Within r²SCAN, a Ga-on-Al substitution (site 3 of 5) in Al9Mo2Pt [R3, #146] (1 of 36 replaced) is found to have a ΔE_sub of 0.36 eV. An In-on-W substitution in Rh3W [P63/mmc, #194] (1 of 6 replaced) was studied in PET-MAD-S 1.6 (machine-learned potential), where its ΔE_sub equals 0.04 eV. A Li-on-Cu substitution (next to 4 Cu, 4 Mg and 4 Pd) in Cu3Mg2Pd3 [Pmmm, #47] (1 of 12 replaced) was studied in GGA-PBEsol, where its ΔE_sub equals -0.18 eV. A P-on-Te substitution (site 3 of 4) in Bi4GeTe7 [P-3m1, #164] (1 of 21 replaced) was studied in rVV10, where its ΔE_sub equals 1.26 eV. Within r²SCAN, Cl substituting for Se (site 5 of 6) in Rb2ZnP2Se6 [P-1] (1 in 24) (remark: doubtful: it relaxed to a cell whose proportions differ from the given one's by over 8%) is found to have a ΔE_sub of -0.10 eV. Within r²SCAN, a W-on-Sn substitution in chalcopyrite P2SnZn [I-42d, #122] (1 of 8 replaced) is found to have a ΔE_sub of 1.69 eV. Within HSE06, a Co-on-Zn substitution (site 2 of 3) in Ba2In3SnZn4 [C222, #21] (1 of 12 replaced) (remark: doubtful) is found to have a ΔE_sub of 0.43 eV. P substituting for As in TeAsI [C2/m] (1 in 12) was studied in MACE-MPA-0+D3(BJ) (machine-learned potential), where its ΔE_sub equals 0.54 eV. A La-on-Y substitution in InPd4Sc2Y [R-3m, #166] (1 of 4 replaced) was studied in HSE06, where its ΔE_sub equals 0.70 eV. A Mo-on-Mn substitution in MnPt3Si4Y2 [P-4m2, #115] (1 of 4 replaced) was studied in PET-OMat-S (machine-learned potential), where its ΔE_sub equals 0.30 eV. Within r²SCAN+rVV10, a vanadium-on-Nb substitution in MnNbPd2 [P4/mmm, #123] (1 of 8 replaced) (remark: doubtful) is found to have a ΔE_sub of 0.68 eV. Within r²SCAN, an Au-on-Cu substitution (6-fold site) in Cu3Ni3S8 [R-3m, #166] (1 of 6 replaced) is found to have a ΔE_sub of 0.82 eV. An As-on-Ge substitution (site 3 of 7) in Ge7Si2Sn3 [Cm, #8] (1 of 21 replaced) was studied in HSE06 (remark: doubtful: it includes the strain energy of another functional's geometry), where its ΔE_sub equals 0.55 eV. Within HSE06, a Ga-on-Al substitution (5-fold site) in Al6CoLa [P4/mmm, #123] (1 of 24 replaced) (remark: doubtful: it includes the strain energy of another functional's geometry) is found to have a ΔE_sub of -0.50 eV. Within PET-OMAD-S (machine-learned potential), an Y-on-Ba substitution (14-fold site) in Al5Ba4InSr [P-6m2, #187] (1 of 12 replaced) is found to have a ΔE_sub of -0.31 eV. A Pb-on-Nb substitution in delta′-NNb (1 of 18 replaced) was studied in optB88-vdW (remark: doubtful: it includes the strain energy of another functional's geometry), where its ΔE_sub equals 6.30 eV. A S-on-C substitution in CHf3P [Cmcm, #63] (1 of 6 replaced) was studied in HSE06 (remark: doubtful: it includes the strain energy of another functional's geometry), where its ΔE_sub equals -0.30 eV. Within PET-OMat-S (machine-learned potential), a Te-on-S substitution in Nb5S4 [I4/m, #87] (1 of 12 replaced) is found to have a ΔE_sub of 1.40 eV. A Hf-on-Ti substitution in CuTiZr [P4/nmm, #129] (1 of 8 replaced) was studied in GGA-PBEsol, where its ΔE_sub equals 0.01 eV. Within r²SCAN+D3(BJ)-ATM, a K-on-Rb substitution in Cs4CuO2RbSe [P4/mmm, #123] (1 of 4 replaced) (remark: doubtful: it includes the strain energy of another functional's geometry) is found to have a ΔE_sub of 0.02 eV. Within LDA, a Zr-on-Hf substitution in ordered Hf0.5Ti0.5As0.5P0.5 [P-6m2, #187] (1 of 8 replaced) (remark: doubtful: it includes the strain energy of another functional's geometry) is found to have a ΔE_sub of -0.21 eV. P substituting for Bi in Cs2AuBi [Cmcm] (1 in 8) was studied in GGA-PBEsol, where its ΔE_sub equals -0.09 eV. A Hg-on-Al substitution in CNAS (Al3Ca3NbO14Si2) (1 of 6 replaced) was studied in r²SCAN, where its ΔE_sub equals 9.67 eV. A Br-on-S substitution in Ag2CdS2Se2Sn [Fmm2, #42] (1 of 8 replaced) was studied in LDA (remark: doubtful: it includes the strain energy of another functional's geometry), where its ΔE_sub equals 0.16 eV. A Nb-on-Zr substitution in AgCoZr4 [P4/mcc, #124] (1 of 16 replaced) was studied in HSE06, where its ΔE_sub equals 0.32 eV. Ge substituting for Al in Au8Ag3Al2 [Cmmm] (1 in 4) was studied in r²SCAN, where its ΔE_sub equals 1.43 eV. Within r²SCAN+rVV10, a Sn-on-In substitution (site 2 of 3) in AlGa3In3Sb7 [Cm, #8] (1 of 9 replaced) (remark: doubtful: the k-mesh, or the interpolation on it, may be too coarse) is found to have a ΔE_sub of 0.85 eV. Within r²SCAN+D3(BJ)+SOC, an Au-on-Zn substitution in ordered Cd0.75Zn0.25Se0.75Te0.25 [Pm, #6] (1 of 4 replaced) (remark: doubtful: it includes the strain energy of another functional's geometry) is found to have a ΔE_sub of 2.27 eV. An As-on-Sb substitution (site 1 of 2) in Sb5Sc8Sn [I-4, #82] (1 of 10 replaced) was studied in TM (remark: doubtful: it includes the strain energy of another functional's geometry), where its ΔE_sub equals -0.53 eV. Within LAK, S substituting for P (next to 3 Al and 1 In) in InAl5P6 [C222] (1 in 12) (remark: doubtful: it includes the strain energy of another functional's geometry) is found to have a ΔE_sub of 0.69 eV. Within GGA-PBEsol, a Be-on-Si substitution in Si2Ta [P3212, #153] (1 of 18 replaced) is found to have a ΔE_sub of 0.67 eV. Within MACE-MPA-0 (machine-learned potential), an As-on-Te substitution (next to 2 Cd and 2 Mg) in ordered Mg0.25Cd0.75Te [Amm2, #38] (1 of 16 replaced) is found to have a ΔE_sub of 0.89 eV.